First-principles data

| formula | space group | system | method | remark | result |
|---|---|---|---|---|---|
| ReWS4 | Pmmn | 2D slab, 2 layers | HSEsol | doubtful | E_vac − EF 4.4 eV |
| Al6NiCo3Ru2 | Pmmm | - | optB88-vdW | - | DOS near EF (about ±0.4 eV) 0.441 states/eV per atom |
| Y3AgAl3Ge2 | P31m | - | optPBE-vdW | - | DOS near EF (about ±0.4 eV) 0.419 states/eV per atom |
| NbTi3Ge8 | C222 | neutral Ge vacancy defect (Vac_{Ge}) (next to 5 Ge, 1 Nb and 4 Ti), 24-atom cell, from the pure elements | r2SCAN | - | ΔEf 1.5 eV |
| Zr6C5(1 1 0) surface | C2/m | 4.7 Å film | r2SCAN | - | calculated bandgap 0.0 eV |
| Cu3Al2Mo | C2 | - | PBEsol | - | calculated bandgap 0.0 eV |
| HgCs2ClBr3(1 0 0) surface | Immm | 5.4 Å film | PBEsol | - | VBM depth below vacuum 5.6 eV |
| NiCu3 | P-6m2 | (11-20) surface, 5.0 Å film | EAM (force field) | - | surface energy per unit area 2.4 J m-2 |
| shandite Sn2Co3Se2 | - | neutral Co-on-Se antisite defect (Co_{Se}), 28-atom cell | r2SCAN+rVV10 | - | DOS near EF (about ±0.4 eV) 0.406 states/eV per atom; spin polarisation of the electronic states near the Fermi level -13.52 %; largest single-site spin moment (m_max) 2.038 Bohr magnetons |
| Ir2Si | Pnma | Ge on the Si site (Ge_{Si}), 1 in 8 | AM05 | doubtful: it includes the strain energy of another functional's geometry | substitution energy E_sub 1.3 eV |
| SnTiZrS6 | - | neutral Sn vacancy defect (Vac_{Sn}) in a sheet, 36-atom cell | PBEsol | - | distance between the outermost atomic planes 3.982 Å; mean radial displacement of the defect's first coordination shell (positive outward) -0.319 Å; max. displacement of host atoms 0.857 Å |
| YPdGa | Pnma | (001) surface, 15.0 Å film | r2SCAN+SOC | - | E_vac − EF 3.1 eV |
| Sc2Al4As5Se | C2 | - | SOGGA | - | V/N 19 Å³ per atom |
| W3Co2Rh | P-1 | - | MACE-MPA-0 (machine-learned potential) | - | V/N 14 Å³ per atom |
| In2Ni6N | Fm-3m | - | N12 | doubtful: it includes the strain energy of another functional's geometry | heat of formation -0.2 eV/atom |
| Sn2CuPd9 | P4/mmm | Al on the Sn site (Al_{Sn}), 1 in 4 | PBEsol | - | DOS near EF (about ±0.4 eV) 0.819 states/eV per atom |
| CdPb4S5(1 0 0) surface | Immm | 8.2 Å film | PET-MAD-S 1.6 (machine-learned potential) | doubtful: the cells may differ in a second way, such as a distortion that only some of them made, so their differences needn't come from the stated change | surface energy per unit area 0.3 J m-2 |
| Nb2W2Ge3Si5 | Pmm2 | Bi substituting for Ge (site 2 of 3), 1 in 6 | r2SCAN | - | lattice parameter a 4.690 Å; b-axis lattice constant 4.694 Å; c 8.194 Å; mean dopant–neighbour distance over the 10 closest atoms 2.798 Å; relative change in volume per atom 3.117 % |
| Ca2NbPt3Ge4 | P-4m2 | neutral Ge vacancy (site 1 of 3), 30-atom cell | r2SCAN | - | mean radial displacement of the defect's first coordination shell (positive outward) 0.002 Å; max. displacement of host atoms 0.153 Å |
| AgSb2F12 | P-1 | - | HSE06+D3(BJ) | - | calculated bandgap 0.0 eV |
| V7Ru5 | Cmmm | (010) surface, 18.9 Å film | PBEsol | - | DOS near EF (about ±0.2 eV) 0.928 states/eV per atom |
| LiCO2 | P2_1/c | B on the C site (B_{C}), 1 in 8 | PBEsol | - | net magnetic moment of the simulation cell (spin only) 1 Bohr magnetons; largest single-site spin moment (m_max) 0.125 Bohr magnetons |
| Al6PAs5(1 0 0) surface | C2 | 12.0 Å film | PBEsol | - | VBM depth below vacuum 5.4 eV |
| Bi2BaLi4(11-20) surface | R-3m | 12.1 Å film | PBEsol | - | CBM depth below vacuum 3.2 eV |